Simulation summary

Q: What does MACE-MPA-0 (machine-learned potential) give for CrTaN2 in No. 25?
A: The lowest optical phonon at the zone centre (negative if imaginary) is 113.2 cm⁻¹.